Calculated properties

* LiInBr2I2 (space group P2/m), -1% biaxial strain in the (100) plane: HSE06@PBE computed band-gap energy 2.13 eV